First-principles data

When Fe2 Sc3 Zn1 in P4/mmm is calculated with DFT (r2SCAN), the imaginary part of the interband dielectric function at 3 eV is 11 and the imaginary part of the interband dielectric function at 5 eV is 8.6.
When Ag3 P11 in Cm is calculated with DFT (r2SCAN), the linear pressure coefficient of Eg is -33.6 meV/GPa, the calculated derivative of the band gap with respect to ln V is 1.95 eV, the calculated rate of change of the minimum vertical gap with the natural logarithm of volume is 0.19 eV and the hydrostatic bulk modulus is 58.1 GPa.
When Al1 As1 Ni1 in F-43m is calculated with DFT (r2SCAN), the R(450 nm) is 51 %, the R(550 nm) is 46 %, the R(633 nm) is 44 % and the R(650 nm) is 44 %.
We ran DFT (r2SCAN) on Cu2 Se1 Te2 Zr1 in C2/m and found that its imaginary part of the interband dielectric function at 0.5 eV is 4.8, its imaginary part of the interband dielectric function at 0.75 eV is 2.9, its imaginary part of the interband dielectric function at 1 eV is 4.2, its imaginary part of the interband dielectric function at 1.25 eV is 5.7, its imaginary part of the interband dielectric function at 1.5 eV is 5.2 and its imaginary part of the interband dielectric function at 2 eV is 7.8.
When Au8 Ca1 Zn4 in I4/mmm is calculated with DFT (r2SCAN), the ρλ along the worst axis is 13.8 ×10⁻¹⁶ Ω m².
When Hf2 La1 N3 in P-3m1 is calculated with DFT (r2SCAN), the volume is 13.4 Å3/atom.
We ran DFT (r2SCAN) on tau4-FeAl3Si2 in Pbcn and found that its G-modulus is 88.7 GPa, its Young modulus is 215 GPa, its negative ratio of transverse to axial strain is 0.21, its density is 3.76 g/cm³, its hydrostatic bulk modulus is 126 GPa and its universal anisotropic index is 0.09.
When Ti2Nb2Co in I4/mmm is calculated with DFT (r2SCAN), the volume is 15.9 Å3/atom.
When C4 Hf8 N3 O1 in R-3m is calculated with DFT (r2SCAN), the optical dielectric constant (real part, 633 nm) is -6.9 and the imaginary part of the relative permittivity at 633 nm is 5.5.
When Dy2Fe14Al3 in R-3m is calculated with DFT (r2SCAN), the Vzz at the Al nucleus is 2.22 ×10²¹ V/m², the asymmetry parameter η of the Al EFG tensor is 0.93, the Al quadrupolar coupling magnitude is 7.86 MHz and the highest nuclear quadrupole resonance frequency of aluminum is 2.10 MHz.
When Mg1 Pd1 in P4/mmm is calculated with DFT (r2SCAN), the 4d orbital population per Pd atom (occupied states) is 9.7 and the occupied Pd 4d band center relative to the Fermi level is -3.29 eV.
We ran r²SCAN+rVV10 on Au1 S3 Sb1 in P21/c and found that its G-modulus is 10.2 GPa, its Young modulus is 25.7 GPa, its negative ratio of transverse to axial strain is 0.26, its density is 5.30 g/cm³, its hydrostatic bulk modulus is 16.5 GPa and its universal anisotropic index is 2.3.
We ran DFT (r2SCAN) on Hf2 Ir1 N2 in I4/mmm and found that its R(450 nm) is 30 %, its R(550 nm) is 30 %, its R(633 nm) is 36 % and its R(650 nm) is 37 %.
When Fe1 Sc2 Y1 in P21/m is calculated with DFT (r2SCAN), the calculated Eg is 0.00 eV.
We ran DFT (r2SCAN) on TaWCo6 in P-6m2 and found that its G-modulus is 117 GPa, its Young modulus is 300 GPa, its negative ratio of transverse to axial strain is 0.28, its density is 12.7 g/cm³, its hydrostatic bulk modulus is 230 GPa and its universal anisotropic index is 0.20.
When Ga2 Hf1 Mo2 in P4/mbm is calculated with DFT (r2SCAN), the ρλ along the worst axis is 40.8 ×10⁻¹⁶ Ω m².
When Mo5 Zr1 in C2/m is calculated with DFT (r2SCAN), the Vzz at the Zr nucleus is -1.54 ×10²¹ V/m², the asymmetry parameter η of the Zr EFG tensor is 0.10, the Zr quadrupolar coupling magnitude is 6.57 MHz and the highest nuclear quadrupole resonance frequency of zirconium is 1.97 MHz.
We ran DFT (r2SCAN) on Ti2Fe3Al in P63/mmc and found that its average partial charge on titanium by Bader partitioning is 1.25 e, its average partial charge on iron by Bader partitioning is -1.19 e and its average partial charge on aluminum by Bader partitioning is 1.09 e.
We ran r²SCAN+rVV10 shifted to the HSE06 gap on KYSiSe4 in P21 and found that its long-wavelength index of refraction is 2.31, its electronic part of the relative permittivity (εel) is 5.35, its index of refraction at 589 nm is 2.44, its Δn (long-wavelength limit) is 0.112, its Δn(589 nm) is 0.143 and its Abbe number (νd) is 14.
When BiOAt in P4/nmm is calculated with r²SCAN+rVV10, the electron effective mass m* is 0.22 m_0.
We ran DFT (r2SCAN) on As3 O2 Sc4 Sr2 in I4/mmm and found that its N(EF) is 0.39 per eV per atom.
We ran DFT (r2SCAN) on Ga2 La1 Pt1 Si1 in I4mm and found that its volume is 19.5 Å3/atom.
When C12H14B2F8N2 in P21/c is calculated with r²SCAN+rVV10, the average partial charge on carbon by Bader partitioning is 0.22 e, the average partial charge on hydrogen by Bader partitioning is 0.14 e, the average partial charge on boron by Bader partitioning is 2.51 e, the average partial charge on nitrogen by Bader partitioning is -1.34 e and the average partial charge on fluorine by Bader partitioning is -0.86 e.
We ran DFT (r2SCAN) on CuSeO4 in P-1 and found that its G-modulus is 16.1 GPa, its Young modulus is 41.3 GPa, its negative ratio of transverse to axial strain is 0.28, its density is 4.14 g/cm³, its hydrostatic bulk modulus is 21.4 GPa and its universal anisotropic index is 9.6.
When V2GaC in R3m is calculated with DFT (r2SCAN) (remark: metallic, and in good metals electrons carry most of the heat), the electronic thermal conductivity κe at 300 K estimated using the Wiedemann-Franz law is 38 W/(m·K), the B/G ratio is 1.42, the longitudinal elastic wave velocity (vl) is 7.52 km/s, the vt is 4.53 km/s, the average elastic wave velocity vm is 5.01 km/s, the Debye temperature TD is 656 K and the lower limit of lattice thermal conductivity is 1.8 W/(m·K).
We ran r²SCAN+rVV10 on Gd1 Po2 Tl1 in R-3m and found that its mean Gd Bader volume is 20.0 Å³, its mean Tl Bader volume is 32.8 Å³ and its mean Po Bader volume is 46.9 Å³.
When C13H18N2O2S in P-1 is calculated with r²SCAN+rVV10, the density-of-states mass of conduction electrons is 3.7 m_0, the 300 K effective density of conduction-band states NC is 1.8e+20 per cm³, the energy offset of the second conduction band from the first is 0.03 eV, the effective hole mass is 8.4 m_0, the valence band DOS mass is 9.1 m_0 and the hole effective density of states (Nv) at 300 K is 6.9e+20 per cm³.
When Am1 F2 O2 in R-3m is calculated with r²SCAN+rVV10, the Am spin moment magnitude (with SOC) is 2.43 Bohr magnetons and the O spin moment magnitude (with SOC) is 0.16 Bohr magnetons.
We ran DFT (r2SCAN) on Mn2 Pd2 Pt1 in Immm and found that its maximum spin moment within an atomic sphere is 4.08 Bohr magnetons.
We ran DFT (r2SCAN) on Pt7Ge in Fm-3m and found that its lightness (L*) is 84, its CIELAB a* is 0.00, its color parameter b* is 1 and its metric chroma C*ab is 1.
We ran DFT (r2SCAN) on Al12 Mg16 Pt1 in Cm and found that its C11 is 102 GPa, its C12 is 31.5 GPa, its C13 is 36.3 GPa, its C22 is 90.1 GPa, its C23 is 45.2 GPa and its C33 is 94.3 GPa.
We ran DFT (r2SCAN) on Y2Cu2Ga3 in Cmcm and found that its average partial charge on yttrium by Bader partitioning is 1.66 e, its average partial charge on copper by Bader partitioning is -0.48 e and its average partial charge on gallium by Bader partitioning is -0.78 e.